First-principles data

[r2SCAN] orthorhombic Ir4Ge3 [Cmcm]: theoretical density = 14.71 g/cc, energy relative to competing phases = 187 meV per atom, E_coh per atom = 5.83 eV/atom, N(E_F) = 0.41 per eV per atom
[r2SCAN] Cr2Co4P3 [Pm]: total magnetic moment per atom = 0.00 μB/atom
[r2SCAN] tetragonal Ca5GeP2 [I-4m2]: theoretical minimum direct band gap = 1.18 eV
[PBEsol+DMFT at 600 K with a fixed double counting, paramagnetic] monoclinic Mn2Al9 [P2_1/c], double counting: fixed, bands: pbesol, kelvin: 600: band gap of the paramagnetic state from DMFT = 0.0 eV, DMFT mass renormalization = 1.32, DMFT electronic specific heat coefficient per formula unit = 17.7 mJ/(mol K²), max. long-lived local moment m_z (DMFT, PM phase) = 0.46 μ_B, largest DMFT instantaneous on-site magnetic moment (z component) = 1.97 μ_B
[r2SCAN] orthorhombic Ir2OsO6 [Pnnm]: formation energy = -1.00 eV/atom
[r2SCAN] orthorhombic Co3Ni4Pt(112) surface [Pmmm]: specific surface energy = 2.12 J/m2
[r2SCAN] tetragonal CrMn2Pd [I-4m2]: max. atomic moment = 3.93 μ_B, μ_0M = 0.85 T, absolute value of the spin polarization at E_F = 26 %, energy advantage of parallel spin alignment over the best alternative arrangement = -474 meV per magnetic atom
[PBEsol+DMFT at 600 K with a fixed double counting, paramagnetic] hexagonal TiMnGe [P-62m], double counting: fixed, bands: pbesol, kelvin: 600: band gap of the paramagnetic state from DMFT = 0.0 eV, max. long-lived local moment m_z (DMFT, PM phase) = 2.12 μ_B, largest DMFT instantaneous on-site magnetic moment (z component) = 2.78 μ_B